First-principles data

* matlockite (PbFCl) in P4/nmm: WC (remark: doubtful) hole mass (harmonic mean over directions) 0.957 m_e
* In3P2As in No. 44: DFT-PBEsol (remark: doubtful: the gap is so narrow that the bands may be inverted) mean electron effective mass 0.02 m_e